Calculated properties

| compound | system | method | remark | calculated gap of the thin slab with its surface states (before the step) [eV] | highest occupied level of the slab (before the step, relative to vacuum) [eV] | lowest unoccupied level of the slab (before the step, relative to vacuum) [eV] | calculated gap of the thin slab with its surface states (after the step, with any gaseous product gone) [eV] | highest occupied level of the slab (after the step, with any gaseous product gone, relative to vacuum) [eV] | lowest unoccupied level of the slab (after the step, with any gaseous product gone, relative to vacuum) [eV] |
|---|---|---|---|---|---|---|---|---|---|
| Si(100)-(2×1), with one H on each dimer atom | etch step (*Si)2(*SiH)Si(OH) + H2O2(g) → (*Si)(*SiH)Si(OH)2 + *Si(OH) (H2O2 breaking the Si-Si back bond), 1.18 nm² cell | HSE06-D3(BJ)//r2SCAN+rVV10 | its k-points omit Γ, so the gap may be too wide | 2.09 | -5.39 | -3.30 | 2.29 | -5.41 | -3.12 |